Calculated properties

crystal, space group, method, r2SCAN gap with the coupling [eV]
calcium metagermanate, C2/c, r2SCAN with spin–orbit coupling, 3.84
(NH₄)₂Zn(H₂P₂O₇)₂·2H₂O, P1̄, r2SCAN with spin–orbit coupling, 5.82
RaZr(AsO₄)₂, C2/m, r2SCAN with spin–orbit coupling, 4.60
Sr₂ZnAs₂, Cmc2₁, r2SCAN with spin–orbit coupling, 0.85